1. orthorhombic Ca2Au2Bi [Cmmm, orthorhombic]: DFT-r2SCAN net magnetic moment 0.00 μB per atom
2. trigonal Na2TaN2 [P-3m1, trigonal]: DFT-r2SCAN net magnetic moment 0.00 μB per atom
3. trigonal LiNiSb2 [P-3m1, trigonal]: DFT-r2SCAN plasma energy in r2SCAN 5.09 eV, resistivity at 300 K of a square wire 8 nm wide in r2SCAN 26.7 μΩ cm, phonon-limited resistivity at 77 K by Ziman's formula in r2SCAN 2.60 μΩ cm, rise of the phonon-limited resistivity with temperature at 300 K in r2SCAN 0.36 % per K, Drude lifetime of the electrons at 300 K in r2SCAN 13.2 fs, ratio of the highest to the lowest resistivity by direction in r2SCAN 2.63
4. cubic GdIrH6 [F-43m, cubic]: DFT-r2SCAN volume 10.3 Å³ per atom
5. monoclinic Sr3O2(O2) [Cm, monoclinic]: DFT-r2SCAN net magnetic moment 0.00 μB per atom
6. monoclinic Hf(CN2)2 [C2/c, monoclinic], gap: HSE06, wavelength: 589, thickness: 500: r2SCAN+rVV10 with independent particles and HSE06's gap, where absorption reaches 1 per μm (remark: by direct transitions alone, 0.41 eV above the indirect gap) photon energy at which absorption reaches 1 per μm 3.85 eV
7. orthorhombic GaOF [Pmn21, orthorhombic]: DFT-HSE06 calculated band gap 4.22 eV
8. rhombohedral Ac2BiTe [R-3m, rhombohedral]: anisotropic Eliashberg theory in PBEsol superconducting temperature by anisotropic Eliashberg theory 0.0 K
9. cubic CsSnCl3 [Pm-3m]: r2SCAN+rVV10 density-of-states mass of the electrons 0.89 mₑ, electron mass in the lightest direction 0.33 mₑ, electron mass in the heaviest direction 0.33 mₑ, electrons' distance to the next band at their edge 0.00 eV, density-of-states mass of the holes 0.09 mₑ, hole mass in the lightest direction 0.09 mₑ
10. PdPtCu2 [P-6m2]: phonons alone in PBEsol, at 300 K mean free path of electrons at 300 K 26.3 nm
11. Na3H(CN2) [P63/mmc]: DFT-HSE06 volume 13.9 Å³ per atom
12. TiCrRh2 [Fm-3m]: DFT-PBE volume 14.6 Å³ per atom
13. HgCdI4 [P-4m2]: rev-vdW-DF2 volume 40.8 Å³ per atom
14. orthorhombic LiB13C2 [Imma, orthorhombic]: DFT-r2SCAN density 2.32 g/cm³, energy above competing phases -19 meV/atom, cohesive energy 6.28 eV/atom
15. orthorhombic CeRuRh [Imma, orthorhombic]: DFT-PBEsol coherence length without defects 161 nm, product of λ and the phonons' mean square energy 91 meV², spread of the superconducting gap over the Fermi surface 72 %, London penetration depth without defects 82 nm, logarithmic mean energy of the phonons that couple 10.3 meV
16. orthorhombic KAgCrO4 [Cmcm, orthorhombic]: r2SCAN+rVV10 density 4.19 g/cm³, energy above competing phases 21 meV/atom, cohesive energy 4.42 eV/atom
17. arsenopyrite-type RuSbS: DFT-r2SCAN density 7.63 g/cm³, energy above competing phases -40 meV/atom, cohesive energy 4.47 eV/atom [measured: density = 7.76 g/cm³ (arsenopyrite type, 298 K, X-ray density)]
18. KSr2Cu2I2 [P-6m2]: DFT-PBEsol phonon-limited resistivity at 300 K along the best direction 18.83 μΩ cm, ratio of the highest to the lowest resistivity by direction 39.42, resistivity at 300 K of a square wire 8 nm wide 35.7 μΩ cm
19. cubic Cs2SiH6 [Fm-3m, cubic]: time-dependent LDA main peak of electron energy loss by TDDFT 21.8 eV
20. rhombohedral Li2PtP [R3m, rhombohedral]: DFT-PBEsol resistivity at 300 K 19.3 μΩ cm
21. tetragonal KNa4H4F [I4/m, tetragonal], start: r²SCAN: G₀W₀@r2SCAN least direct gap by G0W0 from r2SCAN 7.33 eV, excess of the least direct gap over the band gap by G0W0 from r2SCAN 0.37 eV
22. monoclinic Te2O5 [P21, monoclinic]: r2SCAN, averaged at 300 K mean hole mass 3.76 mₑ
23. monoclinic Ca4Ti3GeO12 [P21/c, monoclinic]: DFT-r2SCAN (remark: without LO-TO splitting) highest zone-center phonon frequency 822 cm⁻¹
24. hexagonal CsLiWO4 [P63, hexagonal], spin polarization neglected: DFT-r2SCAN calculated least direct gap 5.38 eV